Ni₈Zr₇Ti (I4/mmm) by DFT-r2SCAN -> electronic DOS in a window of about ±0.4 eV centered on the Fermi energy 0.907 states/eV per atom, near-EF spin polarization 5.28 %, largest local magnetic moment (spin contribution) 1.303 μ_B, E_mix (ref. NiTi and NiZr, both I4/mmm) 2.809 meV/atom
SrMgAu₂Ge₂ (C2/m) by vdW-DF2 (remark: doubtful) -> electronic DOS in a window of about ±0.4 eV centered on the Fermi energy 0.386 states/eV per atom